First-principles data

With PBEsol, we obtain for Ni9Ga3BC2 (P-3m1) (remark: doubtful: the cell and its end members may not have kept one structure) an enthalpy of mixing ΔH_mix from the Pm-3m end members Ni3GaC and Ni3GaB of -1.607 meV per atom.